DFT results

Compound & Space group & Functional & Remark & Bulk modulus [GPa] \\
\hline
Li4Rh4PbSi3 & I4mm, No. 107 & PET-MAD-S 1.6 (machine-learned potential) & - & 64 \\
InAlBP3 & Pmn21, No. 31 & PBEsol & - & 91 \\
Y4NbV3Si4 & I-42m, No. 121 & SevenNet-l3i5 (machine-learned potential) & - & 84 \\
Sr2IrGaN & P4/mmm, No. 123 & SevenNet-l3i5 (machine-learned potential) & - & 65 \\
SnHfO3 & R3m, No. 160 & PBEsol & - & 134 \\
Ca2Pd4SiGeAs2 & Amm2 & PBEsol & - & 104 \\
V2MoIr & Fm-3m, No. 225 & PBEsol & - & 276 \\
Sc4AsN3 & Pm-3m, No. 221 & PET-OMAD-S (machine-learned potential) & - & 149 \\
CaRh4P3 & P4/mmm, No. 123 & PBEsol & - & 178 \\
ordered PdS0.5Se0.5 & P-4m2, No. 115 & r²SCAN & - & 100 \\
Na2CaMgAs2 & P-4m2 & PBEsol & - & 29 \\
WTiO4 & Imm2, No. 44 & PBEsol & - & 88 \\
NiPbO3 & R-3 & HISS & doubtful: it relaxed to a cell whose proportions differ from the given one's by over 8% & 26 \\
InAl4N3As2 & R3m, No. 160 & MACE-MPA-0 (machine-learned potential) & - & 107 \\
LiLa2CuO2Se2 & P-4m2, No. 115 & PBEsol & - & 75 \\
Sn2Ge3Se6 & C2, No. 5 & PBEsol & - & 43 \\
CaZnAl6 & P4/mmm, No. 123 & PBEsol & - & 64 \\
Fe4Ga3Ge & P4/mmm, No. 123 & SevenNet-l3i5 (machine-learned potential) & - & 132 \\
CaLaAuGa & F-43m & vdW-DF-C09 & - & 63 \\
YIn3Cu4O8 & R-3m, No. 166 & PBEsol & - & 130 \\
Sc4Sb2AsTe & Cmmm, No. 65 & r²SCAN & - & 74 \\
LiLaTe2 & P3m1, No. 156 & PET-OMat-S (machine-learned potential) & - & 25 \\
K2GeCl6 & I4/m & PBEsol & - & 14 \\
FeGa2 & Fddd, No. 70 & PBEsol & - & 157 \\